Calculated properties

## Al1 Au1 Te2 (I-42d)
DFT-r2SCAN results
elastic constant C13: 47.55 GPa
elastic constant C33: 72.11 GPa
elastic constant C44: 27.93 GPa
Poisson's ratio (Voigt–Reuss–Hill average): 0.334
polycrystalline longitudinal elastic wave velocity vl: 3.551 km s⁻¹
isotropic aggregate VS: 1.772 km s⁻¹

## LaCoSiP (P4/nmm)
DFT-HSE06 results
elastic constant C13: 56.64 GPa
elastic constant C33: 166.6 GPa
elastic constant C44: 35.34 GPa
maximum atom-resolved spin moment: 0.897 Bohr magnetons
Poisson's ratio (Voigt–Reuss–Hill average): 0.266
polycrystalline longitudinal elastic wave velocity vl: 5.438 km s⁻¹

## ZrFe2Sb (P63/mmc)
DFT-PBEsol results
remark: not the ground state
elastic constant C13: 95.74 GPa
elastic constant C33: 257.6 GPa
elastic constant C44: 66.75 GPa
maximum atom-resolved spin moment: 1.259 Bohr magnetons
Poisson's ratio (Voigt–Reuss–Hill average): 0.292
polycrystalline longitudinal elastic wave velocity vl: 5.433 km s⁻¹

## Al6 Cr1 Mn8 V1 (I4/mmm)
DFT-PBEsol results
remark: doubtful
elastic constant C13: 146.5 GPa
elastic constant C33: 237.6 GPa
elastic constant C44: 123.1 GPa
maximum atom-resolved spin moment: 1.958 Bohr magnetons
Poisson's ratio (Voigt–Reuss–Hill average): 0.277
polycrystalline longitudinal elastic wave velocity vl: 7.179 km s⁻¹

## As2 P1 Sn1 (R3m)
r²SCAN+rVV10 results
elastic constant C13: 23.19 GPa
elastic constant C33: 30.78 GPa
elastic constant C44: 7.68 GPa
Poisson's ratio (Voigt–Reuss–Hill average): 0.323

## Co3 Cu1 W2 (R-3m)
HSE12 results
elastic constant C13: 146.5 GPa
elastic constant C33: 399.0 GPa
elastic constant C44: 56.50 GPa
maximum atom-resolved spin moment: 2.245 Bohr magnetons
Poisson's ratio (Voigt–Reuss–Hill average): 0.340
polycrystalline longitudinal elastic wave velocity vl: 5.138 km s⁻¹

## Co6 Ni1 Ru1 (P4/mmm)
DFT-r2SCAN results
elastic constant C13: 187.5 GPa
elastic constant C33: 262.9 GPa
elastic constant C44: 141.9 GPa
maximum atom-resolved spin moment: 2.028 Bohr magnetons
Poisson's ratio (Voigt–Reuss–Hill average): 0.322
polycrystalline longitudinal elastic wave velocity vl: 5.852 km s⁻¹

## NbRh2Co (P4/mmm)
DFT-r2SCAN results
elastic constant C13: 196.6 GPa
elastic constant C33: 418.2 GPa
elastic constant C44: 178.2 GPa
Poisson's ratio (Voigt–Reuss–Hill average): 0.264
polycrystalline longitudinal elastic wave velocity vl: 6.531 km s⁻¹
isotropic aggregate VS: 3.698 km s⁻¹

## ordered MnRu₂Si₀.₅Ge₀.₅ (P4/mmm)
DFT-HSE06 results
elastic constant C13: 154.3 GPa
elastic constant C33: 392.3 GPa
elastic constant C44: 150.8 GPa
maximum atom-resolved spin moment: 3.882 Bohr magnetons
Poisson's ratio (Voigt–Reuss–Hill average): 0.254
polycrystalline longitudinal elastic wave velocity vl: 6.548 km s⁻¹

## Fe1 Ga2 Mn1 Ni4 (P4/mmm)
DFT (LDA) results
elastic constant C13: 190.6 GPa
elastic constant C33: 265.9 GPa
elastic constant C44: 117.1 GPa
maximum atom-resolved spin moment: 2.992 Bohr magnetons
magneto-crystalline anisotropy energy per atom (positive values indicate an easy axis): -0.065 meV atom⁻¹
magnetocrystalline anisotropy energy per unit volume (positive values favor an easy axis): -0.952 MJ/m³

## Al1 Sr3 (P4/mmm)
DFT-HSE06 results
elastic constant C13: 12.05 GPa
elastic constant C33: 23.44 GPa
elastic constant C44: 15.88 GPa
polycrystalline longitudinal elastic wave velocity vl: 3.467 km s⁻¹
isotropic aggregate VS: 2.077 km s⁻¹
ΘD (elastic): 195.0 K

## ordered MnCo₂Si₀.₅Ge₀.₅ (P4/mmm)
DFT-PBEsol results
elastic constant C13: 190.7 GPa
elastic constant C33: 323.7 GPa
elastic constant C44: 152.4 GPa
maximum atom-resolved spin moment: 3.036 Bohr magnetons
Poisson's ratio (Voigt–Reuss–Hill average): 0.298
polycrystalline longitudinal elastic wave velocity vl: 6.741 km s⁻¹

## TiPdS2 (P-6m2)
DFT-HSE06 results
elastic constant C13: 58.86 GPa
elastic constant C33: 395.6 GPa
elastic constant C44: 14.35 GPa
Poisson's ratio (Voigt–Reuss–Hill average): 0.350
polycrystalline longitudinal elastic wave velocity vl: 5.280 km s⁻¹
isotropic aggregate VS: 2.536 km s⁻¹

## Ag1 Cu2 Ni3 (P-3m1), on the lattice of CoNi3Cu2
DFT-r2SCAN results
elastic constant C13: 168.0 GPa
elastic constant C33: 434.3 GPa
elastic constant C44: 65.80 GPa
maximum atom-resolved spin moment: 0.434 Bohr magnetons
Poisson's ratio (Voigt–Reuss–Hill average): 0.351
polycrystalline longitudinal elastic wave velocity vl: 6.048 km s⁻¹

## Cr1 Fe2 Ni5 (I4/mmm)
DFT-r2SCAN results
remark: doubtful: it relaxed to a cell whose proportions differ from the given one's by over 8%
elastic constant C13: 160.9 GPa
elastic constant C33: 242.2 GPa
elastic constant C44: 127.9 GPa
maximum atom-resolved spin moment: 3.204 Bohr magnetons
Poisson's ratio (Voigt–Reuss–Hill average): 0.300
polycrystalline longitudinal elastic wave velocity vl: 5.858 km s⁻¹

## Al1 Cr1 (P4/nmm)
DFT-HSE06 results
elastic constant C13: 117.4 GPa
elastic constant C33: 227.8 GPa
elastic constant C44: 164.2 GPa
Poisson's ratio (Voigt–Reuss–Hill average): 0.205
polycrystalline longitudinal elastic wave velocity vl: 8.141 km s⁻¹
isotropic aggregate VS: 4.959 km s⁻¹